Formula	Space group	Case	Functional	Result
Co2ZnSi2	P4/mbm	-	LAK	N(E) within ~0.2 eV of EF 0.310 states/eV per atom
Al₃Nb₂Pt	No. 156	-	r²SCAN+SOC	N(E) within ~0.2 eV of EF 0.682 states/eV per atom
AgBaGa₂In	No. 44	-	r²SCAN-L	N(E) within ~0.2 eV of EF 0.389 states/eV per atom
AlCoNiTi	No. 47	-	r2SCAN	N(E) within ~0.2 eV of EF 0.772 states/eV per atom; Fermi-surface average of vF 3.303 10⁵ m/s; Drude plasma energy ħω_p averaged over directions 4.646 eV; direction-averaged ρλ 8.821 10⁻¹⁶ Ω m²
Co₅Ni	No. 10	-	HSE06	N(E) within ~0.2 eV of EF 0.253 states/eV per atom; near-EF spin polarization -19.75 %; maximum local spin moment 2.180 μB
Ti2MoCN2	I4/mmm	-	LDA	N(E) within ~0.2 eV of EF 0.428 states/eV per atom
CdIn₃Rh₂	No. 69	-	r2SCAN	N(E) within ~0.2 eV of EF 0.450 states/eV per atom
Fe7Ga	I4/mmm	-1.5% biaxial strain in the (110) plane	PBEsol	N(E) within ~0.2 eV of EF 1.068 states/eV per atom; near-EF spin polarization 0.24 %; maximum local spin moment 2.315 μB; strain energy per atom 3.162 meV per atom; mean biaxial stress (tension positive) -2.866 GPa
Hf2TaCN2	I4mm	-	HSE06	N(E) within ~0.2 eV of EF 0.231 states/eV per atom
AgPdSc₂	No. 225	-	N12-SX	N(E) within ~0.2 eV of EF 0.537 states/eV per atom; Fermi-surface average of vF 7.320 10⁵ m/s
ZnZr3Ti2	P4/mmm	-	HSE06	N(E) within ~0.2 eV of EF 0.959 states/eV per atom
Pt₂ScZn₃	No. 191	+1% (0001) biaxial strain	N12	N(E) within ~0.2 eV of EF 0.585 states/eV per atom; strain energy per atom 2.022 meV per atom; mean biaxial stress (tension positive) 2.129 GPa